First-principles data

[r²SCAN+rVV10] In2SbP [I-42d, #122]: volume = 29.7 Å³/atom
[r²SCAN] HgIn2S2 [P-3m1, #164], (0001) surface: surface energy = 0.03 J/m2
[GGA-PBEsol] Fe2Ga3N5 [I-4m2, #119]: bulk modulus = 222 GPa
[r²SCAN+rVV10] Bi5Pd2Ge3Sb5O30 [P312, #149]: density = 7.40 g/cm³, energy above competing phases = 15 meV/atom, cohesive energy = 4.46 eV/atom
[Boltzmann equation in r²SCAN+rVV10] InAs (indium monoarsenide) [Pbam, #55], temperature: 300, grain: 50: mean lattice thermal conductivity at 300 K by the Boltzmann equation in r2SCAN = 9.14 W/(m K), lattice thermal conductivity in its worst direction at 300 K by the Boltzmann equation in r2SCAN = 7.45 W/(m K), ratio of the best direction's lattice thermal conductivity to the worst's at 300 K by the Boltzmann equation in r2SCAN = 1.58, mean width of the phonons, as a share of their frequency, at 300 K by the Boltzmann equation in r2SCAN = 1.11 %, share of the lattice thermal conductivity that is tunnelling between modes at 300 K by the Boltzmann equation in r2SCAN = 1.50 %, mean lattice thermal conductivity in r2SCAN with dispersion forces at 300 K in grains of 50 nm = 3.3 W/(m K); vs measured: InAs (zincblende, F-43m): thermal conductivity = 26 W/(m K) (298 K)
[r²SCAN+rVV10] Ti2Nb2Te [P4/nmm, #129]: density = 6.87 g/cm³, energy above competing phases = 80 meV/atom, cohesive energy = 5.46 eV/atom, states at Fermi level = 0.94 per eV per atom
[r²SCAN+rVV10] Rb2Te2 [P-62m, #189]: theoretical Kane energy of the transition across the least direct gap = 0.05 eV
[Eliashberg theory (on r²SCAN's linear response, with PBEsol's spin-orbit correction)] HfTiN2 [I41/amd], spin-orbit: if heavy: superconducting temperature by isotropic Eliashberg theory = 15.0 K, superconducting temperature by anisotropic Eliashberg theory in r2SCAN, with any correction for spin-orbit coupling = 15.5 K, electron-phonon coupling λ = 0.98, logarithmic mean energy of the phonons that couple in r2SCAN, with any correction for spin-orbit coupling = 23.7 meV, Sommerfeld coefficient γ in r2SCAN, with any correction for spin-orbit coupling = 7.08 mJ/(mol K²), London penetration depth without defects in r2SCAN, with any correction for spin-orbit coupling = 38 nm
[r²SCAN] CuZnS2 [I-42d, #122]: net moment = 0.00 μB/atom
[PBEsol+U+V] CoIrSb6 [Pn-3, #201], element: Co: mean U by linear response = 8.62 eV, mean V to the ligands by linear response = 0.48 eV
[r²SCAN+U] YCrTeO6 [P-31c, #163], (10-12) surface: surface energy = 1.33 J/m2
[r²SCAN] Fe5IrB2 [Amm2, #38], (111) surface: surface energy = 2.46 J/m2
[r²SCAN] Sr2AuSb [Fm-3m, #225]: theoretical band gap = 0.85 eV
[r²SCAN] Ag2Sn2Ge3P6 [I-42m, #121]: shear modulus = 32 GPa, Young's modulus = 81 GPa
[r²SCAN+rVV10] NbNOF6 [P42cm, #101]: density = 3.02 g/cm³, energy above competing phases = 15 meV/atom, cohesive energy = 4.66 eV/atom
[r²SCAN] Pb2FeOsO6 [Imma, #74], (001) surface: surface energy = 0.85 J/m2
[r²SCAN] Ca3HfAs2F4 [P-3m1]: energy of formation = -3.06 eV/atom
[HSE06] InP2N4 [P-62m, #189]: theoretical band gap = 4.14 eV
[r²SCAN, with independent particles] Ta2ReAu3 [P4/nmm, #129]: film's extinction coefficient k at 365 nm = 3.14, film's refractive index n at 365 nm = 3.48
[r²SCAN] TiMoC2 [P63/mmc]: net moment = 0.00 μB/atom
[r²SCAN+rVV10] K2NaAlH2F4 [I4/mmm, #139], (110) surface: surface energy = 0.55 J/m2
[r²SCAN] stannite Cu2HgGeS4 [I-42m, #121]: lattice thermal conductivity in its best direction at 300 K by the Boltzmann equation in r2SCAN = 2.12 W/(m K)
[GGA-PBEsol] HfZrAl6 [P4/mmm], (101) surface: work function = 4.37 eV
[r²SCAN] KCu4Se3 [P4/mmm, #123], spin-orbit: if heavy: phonon-limited resistivity at 300 K along the best direction = 60.62 μΩ cm, ratio of the highest to the lowest resistivity by direction = 4.47, phonon-limited resistivity at 77 K by Ziman's formula in r2SCAN, with any correction for spin-orbit coupling = 17.78 μΩ cm, rise of the phonon-limited resistivity with temperature at 300 K in r2SCAN, with any correction for spin-orbit coupling = 0.343 % per K, Drude lifetime of the electrons at 300 K in r2SCAN, with any correction for spin-orbit coupling = 11.7 fs, plasma energy in r2SCAN, with any correction for spin-orbit coupling = 2.26 eV
[strained cells' levels (r²SCAN, without spin-orbit coupling)] Hg2Cd2ZnTe5 [I-4m2]: electrons' deformation potential = 5.6 eV
[r²SCAN+rVV10] Cu3Se4 [Amm2, #38]: width of the hyperbolic range of photon energy = 0.37 eV, chroma C* = 5, lightness L* = 65, redness a* = 5, yellowness b* = 2, least plasma energy over polarisations = 1.35 eV
[rev-vdW-DF2] Cs3AuBr [Ama2, #40]: theoretical band gap = 0.00 eV
[r²SCAN+rVV10] Ag3Au3Ge10P12 [C2, #5], (112) surface (remark: may be polar): surface energy = 1.00 J/m2
[r²SCAN] LiBe2BO4 [I-42m], temperature: 300: lattice thermal conductivity in its best direction at 300 K by the Boltzmann equation in r2SCAN = 90.47 W/(m K), mean lattice thermal conductivity with one isotope of each element at 300 K by the Boltzmann equation in r2SCAN = 91.09 W/(m K), share of the heat-carrying phonons' scattering that is by four-phonon collisions at 300 K by the Boltzmann equation in r2SCAN = 2.5 %, free path beyond which half of the heat is carried at 300 K by the Boltzmann equation in r2SCAN = 86.8 nm, lattice thermal conductivity along a at 300 K by the Boltzmann equation in r2SCAN = 85.20 W/(m K), lattice thermal conductivity along b at 300 K by the Boltzmann equation in r2SCAN = 85.20 W/(m K)
[G0W0 with the Bethe-Salpeter equation (from r²SCAN)] Sc2Ti3O9 [C2/c, #15] (remark: estimated for the indirect exciton, with the direct one at 3.94 eV): theoretical optical gap by G0W0 and the Bethe-Salpeter equation = 3.81 eV
[perturbation theory (r²SCAN)] Sr10Au5Bi2Sb3 [I4/mmm, #139], temperature: 600, bands: hse06, carriers: electrons, doping: 19: electronic permittivity, as AMSET was given it = 19.9
[r²SCAN] Ag3GaAl5 [P3m1, #156]: net moment = 0.00 μB/atom